Calculated properties

formula  symmetry  case  method  remark  energy of formation [eV]
Zn2SSe  P-4m2  neutral S-on-Se antisite, 32-atom cell, from the pure elements  r2SCAN  doubtful: it includes the strain energy of another functional's geometry  -0.18
MoSi2-type Hf2Cu  -  neutral O(i) defect, 27-atom cell, Cu-rich  SevenNet-0 (machine-learned potential)  -  -2.58
WMoO6  P4mm, No. 99  neutral Mo(W) defect, 32-atom cell, from the pure elements  LDA  doubtful: it includes the strain energy of another functional's geometry  1.00
HfZrS3Se  P3m1  neutral Se interstitial, 24-atom cell, from the pure elements  LDA  doubtful: it includes the strain energy of another functional's geometry  1.47
AlInN2  R-3m, No. 166  neutral Al(In) defect, 28-atom cell, from the pure elements  PBEsol  -  -2.60
ZrAgCu4  F-43m, No. 216  neutral Zr(Cu) defect, 24-atom cell, from the pure elements  PBEsol  -  1.67
InGaAsSb  Pmm2  neutral As-on-Sb antisite, 32-atom cell, from the pure elements  PBEsol  -  -0.34
B3NP2  Imm2, No. 44  neutral O(i) defect, 30-atom cell, from the pure elements  r2SCAN  doubtful  0.56
SnSi5  P3m1  neutral Si vacancy (site 5 of 5), 24-atom cell, Sn-rich  PBEsol  doubtful  2.89
GeBi2Te4  -  neutral V(Bi) defect (site 1 of 2) in a sheet, under +1% of biaxial strain in its plane, 28-atom cell, from the pure elements  r2SCAN  doubtful: it includes the strain energy of another functional's geometry  1.44
gamma-titanium monoaluminide  -  neutral V(Al) defect, 32-atom cell, Ti-rich  PET-OMat-S (machine-learned potential)  -  1.74
HfGe2  Cmcm  neutral Hf vacancy, 30-atom cell, Ge-rich  PBEsol  -  0.72
WMoB  P3m1, No. 156  neutral W(Mo) defect, 27-atom cell, from the pure elements  BLYP  doubtful: it includes the strain energy of another functional's geometry  0.06
Si2GeSn  R3m, No. 160  neutral Sn(i) defect, 52-atom cell, from the pure elements  r2SCAN  doubtful: it includes the strain energy of another functional's geometry  2.94
Au5Sn  R32, No. 155  neutral Sn(Au) defect (next to 9 Au and 3 Sn), 24-atom cell, Au-rich  PBEsol  doubtful  0.76
Cd3S2Se  P3m1, No. 156  neutral V(S) defect (site 1 of 4), 36-atom cell, from the pure elements  PBEsol+D3  -  2.97
BiCuSeO  P4/nmm, No. 129  neutral V(Bi) defect, 32-atom cell, from the pure elements  PBE  -  0.96
Al3InP4  P-43m, No. 215  neutral In(Al) defect, 32-atom cell, from the pure elements  MACE-MPA-0 (machine-learned potential)  -  0.91
B-type Sc2O3  C2/m  neutral O vacancy (site 1 of 5), 45-atom cell, Sc-rich  r2SCAN  -  0.32
Bi2Te2Se  -  neutral Te(Se) defect in a sheet, under -1% of biaxial strain in its plane, 35-atom cell, from the pure elements  MACE-MPA-0 (machine-learned potential)  -  0.48
Sc2Ge2Te5  P-3m1  neutral H interstitial, 36-atom cell, from the pure elements  MACE-MPA-0 (machine-learned potential)  doubtful: it includes the strain energy of another functional's geometry  1.93
InGa2AlSb4  Pmm2, No. 25  neutral Ga(Sb) defect (next to 2 Al and 2 Ga), under -1.6% of biaxial strain in the (001) plane ({001} on the underlying tetragonal axes), 32-atom cell, from the pure elements  PBEsol  -  1.36
GeSi5N8  Pm, No. 6  neutral Kr(i) defect, 28-atom cell, from the pure elements  revTPSS  doubtful: it includes the strain energy of another functional's geometry  4.56
A15 Ti3Ir  Pm-3n, No. 223  neutral V(Ir) defect, 32-atom cell, Ti-rich  PBE  -  2.43
TiV3O8  Cm, No. 8  neutral Vac(V) defect (11-fold site), 36-atom cell, from the pure elements  r2SCAN  doubtful: it includes the strain energy of another functional's geometry  6.34
Sn2GeSiO8  Cmm2  neutral O vacancy (site 3 of 4), 24-atom cell, from the pure elements  PBE+D3  doubtful: it includes the strain energy of another functional's geometry  3.30
MgCd2S2Se  Cm, No. 8  neutral Mg(i) defect, under -2.4% of biaxial strain in the (11-20) plane (on the ordered crystal's own axes), 24-atom cell, from the pure elements  PET-OMat-S (machine-learned potential)  -  1.47
SnSi3Ge4  Cm, No. 8  neutral Si(Ge) defect (site 2 of 4), 32-atom cell, from the pure elements  WC  doubtful: it includes the strain energy of another functional's geometry  0.06
Tl4GeSnF12  P-3m1, No. 164  neutral V(F) defect (next to 1 Sn), 36-atom cell, from the pure elements  r2SCAN  -  4.73
Ga4TeSe2S  P3m1, No. 156  neutral Ga(S) defect, 32-atom cell, from the pure elements  PBE+D3(BJ)  -  2.90
elemental silicon-III  -  neutral N(i) defect, 32-atom cell, from the pure elements  LDA  doubtful: it includes the strain energy of another functional's geometry  -0.93
GaBP2  P3m1, No. 156  neutral B(Ga) defect, 36-atom cell, from the pure elements  PBE  doubtful: it includes the strain energy of another functional's geometry  -0.97